DFT results

When AuS (gold monosulfide) [P21/c] is calculated with PBEsol+D3(BJ), the volume is 18.6 Å³ per atom.
We ran r²SCAN+rVV10 on C7H8Te [P21] and found that its volume is 11.3 Å³ per atom.
We ran PBEsol on AlAg2NaCl6 [R3] and found that its bulk modulus is 35 GPa.
We ran r2SCAN on Cd2LaSrSi2 [Pmma] and found that its volume is 25.8 Å³ per atom.
When Ru4PtNi [P3m1] is calculated with r2SCAN, the volume is 13.4 Å³ per atom.
When HfSn2TiS8 [C2/m] is calculated with HSE06, the calculated band gap is 1.00 eV.
When Ag3Sn [P63/mmc] is calculated with r2SCAN, the lattice constant a is 6.037 Å, the lattice constant c is 4.784 Å, the density is 9.729 g/cm³ and the mean distance to the nearest neighbour is 2.949 Å. Experiment gives it a = 2.98 Å (hcp). Experiment gives Ag3Sn (Cu3Ti type (oP8), Pmmn) a density of 9.93 g/cm³.
We ran v2-sregTM on URb2Br6 [Fm-3m] (+3% isotropic strain within the (001) plane) and found that its largest spin moment on one atom is 2.108 μB.